* LaPtAl3 (I4mm), on the lattice of SrPtAl3: r2SCAN c-axis resistivity–mean free path product 17.08 10⁻¹⁶ Ω m²
* Zn<sub>5</sub>Ag (P4/mmm), with the lattice vectors of Au<sub>5</sub>Ag: PBEsol c-axis resistivity–mean free path product 8.079 10⁻¹⁶ Ω m²
* HfNb<sub>2</sub>C<sub>2</sub>N (P3m1): r2SCAN c-axis resistivity–mean free path product 17.06 10⁻¹⁶ Ω m²
* LaNiZn (P4/nmm), with the lattice vectors of LaNiAl: PBEsol c-axis resistivity–mean free path product 8.172 10⁻¹⁶ Ω m²
* LuRuIrGa2 (I-4m2), on the lattice of LaRuIrGa2: PBEsol c-axis resistivity–mean free path product 81.36 10⁻¹⁶ Ω m²
* LaPdSi (P63/mmc): r2SCAN c-axis resistivity–mean free path product 45.79 10⁻¹⁶ Ω m²
* La<sub>3</sub>CaMg<sub>2</sub> (P4/mmm): PBEsol c-axis resistivity–mean free path product 88.00 10⁻¹⁶ Ω m², Poisson's ratio (Hill) 0.247, longitudinal wave velocity of the polycrystalline aggregate 3.553 km/s, transverse elastic wave velocity in the polycrystal 2.061 km/s, Debye temperature from elastic constants 213.5 K
* CaPt<sub>3</sub>B (P4mm), with the lattice vectors of LaPt<sub>3</sub>B: PBEsol c-axis resistivity–mean free path product 12.51 10⁻¹⁶ Ω m²
* YSc2Au3 (P4/mmm): r2SCAN c-axis resistivity–mean free path product 21.69 10⁻¹⁶ Ω m²
* LaAgZnAl<sub>2</sub> (I-4m2): r2SCAN c-axis resistivity–mean free path product 11.62 10⁻¹⁶ Ω m²
* Sr<sub>2</sub>IrAuC (P4/mmm): r2SCAN c-axis resistivity–mean free path product 8.242 10⁻¹⁶ Ω m²
* Sc<sub>2</sub>Ge (P4/nmm), with the lattice vectors of Ti<sub>2</sub>Ge: r2SCAN c-axis resistivity–mean free path product 25.49 10⁻¹⁶ Ω m²
* Ag<sub>2</sub>ZnSn (I-4m2): PBEsol (remark: doubtful) c-axis resistivity–mean free path product 9.648 10⁻¹⁶ Ω m²
* Zr2VC3 (P-3m1), on the lattice of Ta2VC3: PBEsol c-axis resistivity–mean free path product 8.847 10⁻¹⁶ Ω m²
* RhPt3 (P4/mmm): PBEsol c-axis resistivity–mean free path product 4.114 10⁻¹⁶ Ω m²
* BaRh<sub>2</sub>Sb (R-3m): r2SCAN (remark: doubtful) c-axis resistivity–mean free path product 77.19 10⁻¹⁶ Ω m²